DFT results

compound & symmetry & system & method & remark & result \\
\hline
Ni2SiO6 & P-31m & - & r²SCAN+U+rVV10, without spin-orbit coupling, at 300 K & - & electron effective mass for density of states calculations 0.87 m0; valence-band DOS effective mass 1.22 m0 \\
In6Ga & Pbcm & - & r²SCAN & - & mean atomic volume 25.4 Å3/atom \\
ordered In$_{0.5}$Al$_{0.5}$F$_{2}$ (010) & #74 & - & r²SCAN & may be polar & surface energy per unit area 1.58 J/m² \\
ZrIBr & #58 & - & r²SCAN & - & enthalpy of formation -1.24 eV per atom \\
LaBiO$_{2}$Te & #63 & - & r²SCAN+rVV10 & - & mean atomic volume 21.0 Å3/atom \\
BaCaLa$_{2}$O$_{2}$F$_{6}$ & #99 & - & r²SCAN & - & bulk modulus K 92 GPa \\
L21 Ni$_{2}$ZnGe & - & spin-orbit: if heavy & r²SCAN & - & line resistivity at 8 nm linewidth and 300 K (square cross-section, r2SCAN with any spin-orbit coupling correction) 26.9 uOhm cm \\
MgGe(BO3)2 & R-3 & temperature: 300 & Boltzmann equation in r²SCAN & - & direction-averaged lattice contribution to the thermal conductivity at 300 K from Boltzmann transport theory at the r2SCAN level 18.78 W/m·K; lattice thermal conductivity along the least conductive direction at 300 K (r2SCAN) 12.8 W/m·K; ratio of maximum to minimum directional lattice thermal conductivity at 300 K from the Boltzmann transport equation with the r2SCAN functional 1.70; mean fractional phonon linewidth at T = 300 K from r²SCAN Boltzmann transport calculations 0.75 %; relative coherence contribution to the lattice thermal conductivity at 300 K (BTE, r2SCAN) 1.52 % \\